First-principles data

## willemite-II silicon nitride in I4̄3d, no. 220, Ga_Si, on 1 of 12 sublattice sites
SCAN results
net spin magnetic moment per cell: 1 Bohr magnetons
highest spin moment of any atom: 0.080 Bohr magnetons

## GeCrTe₃, Sc_Cr in a sheet, on 1 of 6 sublattice sites
DFT-PBE results
net spin magnetic moment per cell: 15 Bohr magnetons
highest spin moment of any atom: 2.860 Bohr magnetons

## monoclinic lithium vanadium aluminum oxide (Li₂VAlO₄) in P2/m, no. 10, Ga_Al, on 1 of 4 sublattice sites
DFT-PBE results
net spin magnetic moment per cell: 8.002 Bohr magnetons
highest spin moment of any atom: 1.798 Bohr magnetons

## proustite (silver thioarsenite), Si_As, doped with 25% silicon
r2SCAN+D3(BJ) results
net spin magnetic moment per cell: 1 Bohr magnetons
highest spin moment of any atom: 0.239 Bohr magnetons